[RPBE//PBE0-D3(BJ)] gas-phase reaction cyclo[CH2CH2CH2CH2CH2] → cyclo[CH2CH2CH2CHCH] + H2 (remark: not checked against measurements): reaction enthalpy at 298 K = 92.5 kJ mol⁻¹